Calculated properties

Crystal & Symmetry & Functional & Electron density of states mass [m_e] & Effective density of conduction states at 300 K [per cm³] & Distance to the next conduction band [eV] & Hole mass [m_e] & Hole density of states mass [m_e] & Effective density of valence states at 300 K [per cm³] \\
\hline
Cu4(NH3)(CN2)2 & P63mc, no. 186 & r²SCAN & 3.4 & 1.6e+20 & 0.00 & 1.6 & 2.7 & 1.1e+20 \\
Lu(BH4)3 & Fm-3c, no. 226 & r²SCAN & 3.3 & 1.5e+20 & 0.00 & 1.3 & 2.7 & 1.1e+20 \\
C11H16ClNO2 & P-1, no. 2 & r²SCAN+rVV10 & 20 & 2.3e+21 & 0.00 & 5.8 & 7.4 & 5e+20 \\
Ge3(PO4)F3 & P1, no. 1 & r²SCAN & 2.2 & 8.4e+19 & 0.40 & 2.4 & 2.5 & 9.9e+19 \\